When a Ga-on-Cd substitution in cubic spinel CdCr2O4 (1 in 4) is calculated with DFT-PBEsol, the ΔE_sub is -0.1 eV.
We ran DFT-PBEsol on the (110) HfTiN2 surface (P4/mmm) (8.8 Å film) and found that its mean nearest-neighbor separation is 2.101 Å, its film thickness (nucleus to nucleus) is 6.687 Å and its minimum distance between any two atoms is 2.001 Å.
When H4MnO2Cl2 (C2/m) is calculated with revTPSS (remark: not the ground state), the calculated energy band gap is 2.2 eV.
When the (10-10) surface of ScAlN2 (R-3m) (3.5 Å film) is calculated with DFT (LDA), the mean nearest-neighbor separation is 1.935 Å, the film thickness (nucleus to nucleus) is 2.279 Å and the minimum distance between any two atoms is 1.864 Å.